Formula	System	Method	Remark	Result
α-cristobalite SiO₂(101) surface with a single-silanol density of 4.9 nm⁻²	reaction O-Hf(MeCp)2(OMe)* + H2O + H2O → O-Hf(MeCp)2(OH)* + MeOH + H2O (co-reactant's ligand exchange; following O-H* + Hf(MeCp)2Me(OMe) → O-Hf(MeCp)2(OMe)* + CH4; the grafted Hf is bonded to one O of the surface), 1.63 nm² simulation cell	RPBE//r2SCAN+rVV10	r2SCAN+rVV10 missed its lab check on barriers; a higher saddle may lie on the way	energy barrier measured from the adsorbed state 0.98 eV; apparent barrier referenced to separated reactants 0.45 eV; activation energy of the reverse reaction starting from the adsorbed products 0.27 eV; overall energy barrier including desorption (largest rise from any state to a later one) 0.98 eV
SiI₂OC(CH₃)(CHC(CH₃)(O))(ads) → acac(ads) + SiI₂(ads) on CoSi(100) (Co/Si-terminated)	acac: acetylacetonate	harmonic transition-state theory on rev-vdW-DF2	this method missed its lab check on barriers; the barrier may be too low, as DFT didn't follow the whole path	log10 of the reverse rate constant in s⁻¹ at 300 °C, per site at unit coverages 5.1
hexagonal GaN	N monovacancy, charge 0, spin 1/2, about Cs symmetry, nucleus: Ga with 3 N at 1.95 to 1.96 Å, with the most spin	DD-PBE0 on HSE06 geometries	the isotropic part lacks core polarization	⁶⁹Ga isotropic hyperfine coupling 752 MHz; anisotropic part (A∥ − a_iso)/2 of the ⁶⁹Ga hyperfine interaction 31.8 MHz
Mg segregated at the Σ3 (112)[1-10] symmetric tilt grain boundary in fcc Cu	solute swapped for a Cu atom 3.2 Å from the plane of the boundary, one per 0.63 nm² of boundary area	r2SCAN meta-GGA	this method missed its lab check	solute segregation energy, referenced to a substitutional site in bulk Cu (negative values favour segregation) -0.26 eV
clean Mo(110)	reaction MoCl5 → MoCl4* + Cl* at a full inhibitor layer of butanethiol (bound by BuSH → C4H9S* + ½ H2; 5.9 per nm²), 1.54 nm² periodic slab model	optB88-vdW//r2SCAN+rVV10	not checked against measurements; its electronic state is in doubt; the inhibitors move aside, over an unknown barrier	final-state energy with products adsorbed, relative to reactants at infinite separation -0.98 eV
H-terminated Si(111) with one H per top-layer Si atom	etch step F2(g) → F (on a further Si) + F (on the site's own Si), with the surface's Si-Si (the named bond) and Si-Si parted (the first reaction of F2 near the Si-Si back bond of (*Si)2SiF2; once the site has reacted with 1 HF), in-plane supercell area: 1.15 nm2	HSE06-D3(BJ)//r2SCAN+rVV10 with a ωB97M-V cluster correction	not checked against measurements	E_ads of the reactant prior to reaction (more negative = stronger binding) -0.07 eV
bare GaAs(110)	reaction SiH4(g) → SiH3* + H* (dissociative adsorption; SiH3 goes to the As atom and H to the Ga atom) at two top atoms that surface each other across a trough (bare Ga and bare As), 1.35 nm² simulation cell	rev-vdW-DF2//r2SCAN+rVV10	not checked against measurements	adsorption energy before reaction, E(adsorbed) − E(separated) -0.28 eV; energy of the product relative to the separated reactants -0.14 eV
surface reaction CCN_ads → C2_ads + N_ads on single-crystal Ir(111)	-	harmonic transition-state theory on optB88-vdW//rev-vdW-DF2	the same calculation in rev-vdW-DF2 missed its lab check on barriers	log₁₀ of the forward rate constant kf (s⁻¹) at 200 °C -14.3; log₁₀ of the forward rate constant kf (s⁻¹) at 300 °C -9.7; log₁₀ of the forward rate constant kf (s⁻¹) at 400 °C -6.4; log10 of the reverse rate constant in s⁻¹ at 300 °C, per site at unit coverages -2.0